DFT results

At the DFT (r2SCAN) level, ThCN (space group C2/m) shows a calculated volume deformation potential of the minimum direct band gap of 12.4 eV and a bulk modulus of 94.2 GPa. According to r2SCAN+U, TlCaCeBr6 (space group P-31c) has an average Bader charge of Tl of 0.75 e, an average Bader charge of Ca of 1.57 e, an average Bader charge of Ce of 2.00 e and an average Bader charge of Br of -0.72 e. According to r2SCAN+U, SrMn3O6 (space group Cc) has a principal EFG component V_zz at the Sr site of -11.2 ×10²¹ V/m², an EFG asymmetry parameter η at the Sr site of 0.41, a Sr quadrupolar coupling magnitude of 82.4 MHz and a position of the highest-frequency peak in the strontium NQR spectrum of 13.6 MHz. According to DFT (r2SCAN), Ti3Rh2IrGa3 (space group P-62m) has a real part of the dielectric function at 633 nm of 16 and an imaginary dielectric function ε_2(633 nm) of 29. According to DFT (r2SCAN), Sc6PtAs2Se3 (space group C2/m) has a Drude plasma frequency of 2.53 eV, a √⟨v_F²⟩ of 3.17 ×10⁵ m/s, a λ × ρ_0 of 26.2 ×10⁻¹⁶ Ω m², a smallest intraband plasma frequency of 1.88 eV, a largest intraband plasma frequency of 2.83 eV and a resistivity scaling figure of merit ρλ for the best axis of 21.8 ×10⁻¹⁶ Ω m². According to r2SCAN+U, MnAlO(PO4) (space group P21/c) has an Al quadrupolar coupling magnitude of 5.46 MHz, a position of the highest-frequency peak in the aluminum NQR spectrum of 1.58 MHz, a principal EFG component V_zz at the P site of 1.25 ×10²¹ V/m² and an EFG asymmetry parameter η at the P site of 0.12. According to DFT (r2SCAN), Sr3PaPu2N6 (space group C2/m) has a local magnetic moment on Pa of 0.07 Bohr magnetons and a local magnetic moment on Pu of 4.03 Bohr magnetons. At the r2SCAN+rVV10 level, C21H14ClNO (space group P-1) shows an effective hole mass 8° away from the [10−1] direction of 7.0 m_e, a hole effective mass at 24 degrees from the direction perpendicular to the bc plane of 30 m_e and a hole effective mass m_h* at 6° from the b* axis of 42 m_e. According to r2SCAN+rVV10, Cs3Ca2MgCl9 (space group P-3m1) has a density of states effective mass for electrons of 1.2 m_e, an effective conduction band density of states (300 K) of 3.1e+19 cm^-3, an energy offset of the second conduction band from the first of 0.01 eV, a m_h* of 2.3 m_e, a hole DOS effective mass of 8.4 m_e and a hole effective density of states (Nv) at 300 K of 6.1e+20 cm^-3. At the r2SCAN+rVV10 level, RbKPu2Cl8 (space group P2/m) shows a m_e* along b of 29 m_e. According to DFT (r2SCAN), Ca3ZnIn2 (space group Cmmm) has a bulk modulus of 37 GPa. At the DFT (r2SCAN) level, Y4Pd2Ag (space group R-3m) shows a real part of the dielectric function at 633 nm of -4.2 and an imaginary dielectric function ε_2(633 nm) of 7.7. According to DFT (r2SCAN), ordered Mg0.25Zn0.75 (space group R-3m) has a density of states at the Fermi level of 0.25 per eV per atom. At the r2SCAN+rVV10 level, NbTe3 (space group Cmcm) shows a small-sphere absorption in water over the 400–700 nm range of 9.0 μm²/μm³ and a small-sphere absorption in water over the 700–1350 nm range of 6.1 μm²/μm³. According to DFT (r2SCAN), SrCu2S2 (space group Pnma) has an energy separation between the two highest valence bands of 0.14 eV. According to DFT (r2SCAN), ScZrCu6 (space group Pmm2) has a nearest-neighbour Cu–Cu distance of 2.51 Å, a d_NN(Sc–Cu) of 2.67 Å and a d_NN(Zr–Cu) of 2.69 Å. At the r2SCAN+rVV10 level, BaCeCuTeS2 (space group Cmcm) shows a d_NN(Cu–S) of 2.33 Å, a d_NN(Cu–Te) of 2.65 Å, a d_NN(Ce–S) of 2.87 Å and a d_NN(Ba–S) of 3.18 Å. According to r2SCAN+U shifted to the HSE06 gap, Sr2Pb2CuFeO6 (space group Pnc2) has a static refractive index n(0) of 2.37, a high-frequency relative permittivity of 5.64, a n(589 nm) of 2.56, a birefringence in the long-wavelength limit of 0.113, an optical birefringence at 589 nm of 0.157 and a direct absorption edge (α = 1 μm⁻¹) of 2.77 eV. At the hybrid DFT (HSE06) level, AlTa4Te6Se2 (space group Imm2) shows a calculated E_gap of 0.61 eV. According to DFT (r2SCAN), CrB-type PrGa has an unscreened intraband plasma energy of 2.92 eV, a smallest principal value of unscreened ħω_p of 2.62 eV, a lowest plasmon energy of 12.69 eV, a solar absorptance α_s (opaque) of 51 %, a VLT (10 nm film) of 33 % and a width of the energy range where the principal components of Re ε differ in sign of 0.00 eV. At the r2SCAN + spin-orbit coupling level, SrP2 (space group P21/c) shows a spin-orbit-induced spin splitting in the valence band of 0.00 meV, a linear-in-k valence-band spin-splitting parameter of 0.00 eV Å, an energy separation of the spin-split conduction bands of 0.00 meV and a spin-splitting strength α in the conduction band of 0.00 eV Å. According to DFT (r2SCAN), Sn-119 Mossbauer data on SrPd2Sn (space group Pnma) has an isomer shift at Sn nuclei (CaSnO3 or SnO2 standard) of 1.68 mm/s, a Mössbauer quadrupole splitting of tin of -0.86 mm/s, a principal EFG component V_zz at the Sn site of 9.97 ×10²¹ V/m² and an EFG asymmetry parameter η at the Sn site of 0.48. According to DFT (r2SCAN), CoNiZnSn (space group F-43m) has a number of electrons in occupied 3d states per Co atom of 8.0, a cobalt 3d band centre (filled states only, Fermi level at zero) of -2.22 eV, a number of electrons in occupied 3d states per Ni atom of 9.0, a nickel 3d band centre (filled states only, Fermi level at zero) of -2.16 eV, a number of electrons in occupied 3d states per Zn atom of 10 and a zinc 3d band centre (filled states only, Fermi level at zero) of -7.75 eV. At the DFT (r2SCAN) level, La8CoIr2 (space group C2/m) shows an average Bader charge of La of 0.79 e, an average Bader charge of Co of -1.72 e and an average Bader charge of Ir of -2.29 e. At the DFT (r2SCAN) level, Na2Mg2FeH8 (space group Pbam) shows an energy separation between the two highest valence bands of 0.00 eV. At the r2SCAN+U level, LaCuZnFeO6 (space group Pc) shows a m_e* of 1.40 m_e. According to DFT (r2SCAN), Ca5Pt2Ge (space group I4/mcm) has a shear modulus μ of 21.4 GPa, an elastic modulus of 55.4 GPa, a Poisson ratio of 0.30, a calculated density of 5.27 g/cc, a bulk modulus of 45.1 GPa and a universal anisotropy index A^U of 0.26. According to r2SCAN+rVV10, C2H12FeN10O6 (space group P-1) (remark: metallic, and in good metals electrons carry most of the heat) has a ratio of bulk to shear moduli (K/G) of 2.30, a compressional wave velocity of 4.76 km s⁻¹, a transverse elastic wave velocity v_t of 2.50 km s⁻¹, a Debye velocity of 2.80 km s⁻¹, a Debye temperature of 401 K and an amorphous limit of the lattice thermal conductivity of 1.3 W/(m K). At the DFT (r2SCAN) level, Sc2Fe3Ge (space group P63/mmc) shows a principal EFG component V_zz at the Sc site of -1.22 ×10²¹ V/m², an EFG asymmetry parameter η at the Sc site of 0.00, a Sc quadrupolar coupling magnitude of 6.50 MHz, a position of the highest-frequency peak in the scandium NQR spectrum of 1.39 MHz, a principal EFG component V_zz at the Fe site of -6.20 ×10²¹ V/m² and an EFG asymmetry parameter η at the Fe site of 0.03. At the hybrid DFT (HSE06) level, RbSmTe2 (space group R-3m) (remark: 4f levels left out) shows a calculated E_gap of 1.90 eV. At the DFT (r2SCAN) level, Mg4Sc3S8 (space group C2/m) shows a d_NN(Mg–S) of 2.54 Å and a d_NN(Sc–S) of 2.59 Å. According to DFT (r2SCAN), SrLaAu3 (space group Cmcm) has a cell volume per atom of 26.9 Å³ per atom.